First-principles data

Formula; Symmetry; System; Method; Remark; Result
amorphous In-Ga-Zn oxide (In:Ga:Zn = 3:1:1); -; "In atom (with a share of the trapped electrons; neighbours O at 2.11, 2.16, 2.26 and 2.28 Å; nearest metal In at 2.72 Å; 4.43 Å from the defect) at interstitial H (charge -1; as a hydroxyl; nearest metals Ga at 2.3 Å, In at 2.5 Å, In at 2.5 Å, In at 2.8 Å and Ga at 2.9 Å)"; HSE06 on r2SCAN geometries; "such values missed their lab check, which had only other elements; a learned potential made the glass; it may ionize in a larger cell; metals trap two of the electrons, and in HSE06 such forms are almost never as stable as charge +1; includes a lasting rearrangement of the glass"; "quadrupole coupling C_Q of ¹¹⁵In -304 MHz; field-gradient asymmetry η 0.54"
C in place of one Si atom 3.1 Å below the Ni-terminated δ-Ni2Si(100) surface; -; axes b < a < c; r2SCAN+rVV10 on rescaled rev-vdW-DF2 geometries; the same calculation in rev-vdW-DF2 missed its lab check on pure metals; segregation energy (from the like site 3.5 Å deep, negative if this site is favored) 0.11 eV
W (110), bare; -; "(cyclopentadienyl)tris(dimethylamido)hafnium adsorbed on a full inhibitor layer of acetic acid (bound by AcOH → C2H3O2* + ½ H2; 7.4 per nm²), less one molecule per cell,, 1.48 nm² cell, gas at 10 Pa"; transition-state theory on rev-vdW-DF2//r2SCAN+rVV10; "not checked against measurements; with estimated vibrations"; log10 of the equilibrium fractional coverage by the intact molecule, ignoring reactions (250 °C) -12.1
4H-SiC(0001) with 1 ML of OH (one atop each surface Si); -; reaction O-H* + MoOCl4 → O-MoOCl3* + HCl, 0.98 nm² cell, gas at 10 Pa; transition-state theory on optB88-vdW//r2SCAN+rVV10; "r2SCAN+rVV10 missed its lab check on sticking probabilities; a higher saddle may lie on the way; an electron probably moves on adsorption; on the hexagonally stacked one of this polytype's two terraces"; "Arrhenius activation energy of the reaction from the adsorbed state (250 °C) 1.05 eV; log10 of the rate constant of the reaction from the adsorbed state in s⁻¹ (250 °C) 1.1"
reactant complex of the gas-phase abstraction Cu(iPr-amd) + OH → Cu(CH3CH(CH2)NC(CH3)NCH(CH3)CH3) + H2O; -; "doublet; iPr-amd: N,N'-diisopropylacetamidinate"; ωB97X-D3(BJ); -; "C-H distance (bond that the reaction breaks) 1.10 Å; C-H Mayer bond order (bond that the reaction breaks) 0.96; O-H distance (bond that the reaction forms) 3.42 Å; O-H Mayer bond order (bond that the reaction forms) 0.00"
Cu (111), bare; -; "reaction [C2H5O]* + RuCp2 → C5H5* + [C2H5O]Ru(C5H5) (RuCp2 = bis(cyclopentadienyl)ruthenium) at a full inhibitor layer of ethanol (bound by EtOH → C2H5O* + ½ H2; 4.7 per nm²), less one molecule per cell,, 1.48 nm² cell, gas at 10 Pa"; transition-state theory on rev-vdW-DF2//r2SCAN+rVV10; "not checked against measurements; a lower path may exist; an inhibitor lifts off the surface, over an unknown barrier; from a constrained structure, not a true saddle; the true top may be higher; with estimated vibrations"; "log10 of the net rate per site in s⁻¹, ignoring competing reactions (150 °C) -26.4; log10 of the net rate per site in s⁻¹, ignoring competing reactions (250 °C) -21.3; log10 of the net rate per site in s⁻¹, ignoring competing reactions (350 °C) -17.8"
amorphous Al2O3 with 7.2 OH per nm²; -; "reaction C3H9Si* + H2 → C3H10Si + H* at a full inhibitor layer of hexamethyldisilazane (bound by SiMe3(NHSiMe3) + H* → SiC3H9* + SiC3H11N; 2.7 per nm²), 1.11 nm² cell, gas at 10 Pa"; transition-state theory on ωB97M-V//r2SCAN+rVV10; "r2SCAN+rVV10 missed its lab check on layers' densities and losses; one patch of a glass that a learned potential made; the slab has a lower form; with estimated vibrations"; log10 of the rate constant of the reaction from the adsorbed state in s⁻¹ (250 °C) -12.0
Co_3 on TiN(111):O, with O in all sites of the next N layer; -; lowest form found, unreacted with the surface; RPBE; "the same calculation in r2SCAN+rVV10 missed its lab check; rests on an intact structure that is metastable against reacting with the surface; an idealized termination"; "binding energy per atom against isolated adatoms (positive if bound) 0.22 eV; energy to detach one atom as an isolated adatom 1.02 eV; energy per atom relative to the bulk metal 2.05 eV; binding energy per atom against free atoms (positive if bound) 2.30 eV"
L12 LuPt3; Pm-3m; r2SCAN structure; r2SCAN with spin–orbit coupling; -; "ballistic conductance per area (across the (001) plane) 0.645 ×10¹⁵ S/m²; ballistic conductance per area (across the (110) plane) 0.667 ×10¹⁵ S/m²; ballistic conductance per area (across the (111) plane) 0.690 ×10¹⁵ S/m²"
bare Mo(110); -; "reaction MoO2Cl2 → MoO2Cl* + Cl* at a full inhibitor layer of hexafluoroacetylacetone (enol) (bound by Hhfac → C5HO2F6* + ½ H2; 2.6 per nm²), 1.54 nm² cell, gas at 10 Pa"; transition-state theory on rev-vdW-DF2//r2SCAN+rVV10; "not checked against measurements; from a constrained structure, not a true saddle; other bonds change too; the top may be a constrained point on the way into the layer; with estimated vibrations"; "log10 of the net rate per site in s⁻¹, ignoring competing reactions (250 °C) -20.4; log10 of the net rate per site in s⁻¹, ignoring competing reactions (400 °C) -16.0; log10 of the net rate per site in s⁻¹, ignoring competing reactions (550 °C) -13.2"
the reaction SiClF3* → SiClF2* + F* on Si-terminated C54-TiSi2(111); -; -; r2SCAN+rVV10//rev-vdW-DF2; "the same calculation in rev-vdW-DF2 missed its lab check; DFT didn't follow the whole path"; "activation barrier from the adsorbed reactant 0.85 eV; energy of the transition state relative to the gas-phase reactant 0.57 eV"
gaseous SiCl3(OPh)⁺; -; doublet, cation of: trichloro(phenoxy)silane; ωB97X-D3(BJ); -; zero-point energy 2.766 eV
substitutional Cl at a site 2.2 Å below the Ti(0001) surface; -; Cl relaxes off the site; r2SCAN+rVV10 on rescaled rev-vdW-DF2 geometries; "the same calculation in rev-vdW-DF2 missed its lab check on pure metals; magnetic, but relaxed without spin; a whole plane shifted sideways, so it may depend on the slab's size; metastable, as a structure with a displaced host atom lies lower"; substitution energy (Cl taken from gaseous HCl minus ½ H2, Ti returned to solid Ti) 0.75 eV
diamond cubic Si; Fd-3m; Al on Si's site next to interstitial Cr, charge +1, spin 2, about Cs symmetry, nucleus: Si with 4 Si at 2.33 to 2.36 Å, 4.86 Å from the atom with the most spin, mean of 2 alike; r2SCAN on HSE06 geometries; the isotropic part lacks core polarization; "isotropic ²⁹Si hyperfine coupling a -6.03 MHz; axial ²⁹Si hyperfine coupling b (A∥ = a + 2b) -0.36 MHz"
β-silicon nitride; P6_3/m, no. 176; B_Si-C_Si, in its lowest form at each charge; DD-r2SCAN; "the supercell may bias an open shell's anisotropy; not checked against measurements"; "slope of the formation energy with tensile biaxial strain in the (001) plane (charge 0) 124 meV/%; slope of the formation energy with tensile strain under uniaxial stress along [100] (charge 0, minimum over orientations) -28 meV/%; slope of the formation energy with tensile strain under uniaxial stress along [100] (charge 0, maximum over orientations) 153 meV/%"
gaseous NbCp(CO)3; -; -; r2SCAN-D4//ωB97X-D3(BJ); -; energy of the triplet relative to the singlet 11.9 kJ/mol